DFT results

NbO5Ta (Pm), under biaxial strain of +1.5% in the (001) plane, other dimensions fixed
functional: MACE-MPA-0 (machine-learned potential)
remark: doubtful
energy relative to the unstrained cell: 9.789 meV/atom
mean in-plane stress, positive in tension: 7.035 GPa

α′-CoFe, under biaxial strain of -3% in the (001) plane, other dimensions fixed
functional: MACE-MPA-0 (machine-learned potential)
energy relative to the unstrained cell: 31.98 meV/atom
mean in-plane stress, positive in tension: -15.29 GPa

GeSc2Te4 (I-4m2), under biaxial strain of +2.4% in the (001) plane, other dimensions fixed
functional: GGA-PBEsol
energy relative to the unstrained cell: 13.86 meV/atom
mean in-plane stress, positive in tension: 3.079 GPa

ZrMoO5 (Pm), -1% biaxial strain in the (010) plane
functional: MACE-MPA-0 (machine-learned potential)
energy relative to the unstrained cell: 2.680 meV/atom
mean in-plane stress, positive in tension: -3.026 GPa

ilmenite-type O3SnZn (R-3), biaxially strained by +1% in the (0001) plane
functional: GGA-PBE
energy relative to the unstrained cell: 2.345 meV/atom
mean in-plane stress, positive in tension: 3.090 GPa

C (R-3m), uniaxial strain ∥ [11-20]: -0.5%
functional: rVV10
energy relative to the unstrained cell: 0.710 meV/atom
uniaxial stress, positive in tension: -5.039 GPa

C2SiTi (R3m), uniaxial strain ∥ [0001]: +2.4%
functional: PET-OMAD-S (machine-learned potential)
energy relative to the unstrained cell: 6.478 meV/atom
uniaxial stress, positive in tension: 7.344 GPa

NiPtS2 (Pmmm), under biaxial strain of +3% in the (001) plane, other dimensions fixed
functional: SevenNet-l3i5 (machine-learned potential)
energy relative to the unstrained cell: 20.15 meV/atom
mean in-plane stress, positive in tension: 5.802 GPa

C8Hf4W3Zr (Cm), biaxially strained by -2.4% in the (001) plane
functional: SevenNet-0 (machine-learned potential)
energy relative to the unstrained cell: 13.78 meV/atom
mean in-plane stress, positive in tension: -8.101 GPa

ordered In0.75Al0.25Sb (Cm), under biaxial strain of +3% in the (010) plane, other dimensions fixed
functional: PET-OMat-S+D3(BJ) (machine-learned potential)
energy relative to the unstrained cell: 17.88 meV/atom
mean in-plane stress, positive in tension: 2.672 GPa

α-quartz BeF2 (P3121), biaxially strained by +0.75% in the (0001) plane
functional: GGA-PBEsol
energy relative to the unstrained cell: -0.206 meV/atom
mean in-plane stress, positive in tension: 0.339 GPa

Rb2AgSb (Cmcm), -0.8% biaxial strain in the (100) plane
functional: GGA-PBEsol
energy relative to the unstrained cell: 0.668 meV/atom
mean in-plane stress, positive in tension: -0.344 GPa

HfTi2Si2 (I4/mmm), +2.4% biaxial strain in the (110) plane, other dimensions held
functional: PET-OMat-S (machine-learned potential)
energy relative to the unstrained cell: 18.92 meV/atom
mean in-plane stress, positive in tension: 7.129 GPa

B6La (Pm-3m), biaxially strained by -1% in the (111) plane
functional: PET-MAD-S 1.6 (machine-learned potential)
energy relative to the unstrained cell: 1.508 meV/atom
mean in-plane stress, positive in tension: -2.423 GPa

Co3Fe4Ni (Im-3m), uniaxial strain ∥ [111]: -2%
functional: MEAM (force field)
energy relative to the unstrained cell: 5.657 meV/atom
uniaxial stress, positive in tension: -8.033 GPa

ordered Hf0.75Zr0.25Se2 (C2/m), under biaxial strain of +2% in the (100) plane, other dimensions fixed
functional: PET-OMat-S+D3(BJ) (machine-learned potential)
energy relative to the unstrained cell: 8.525 meV/atom
mean in-plane stress, positive in tension: 2.690 GPa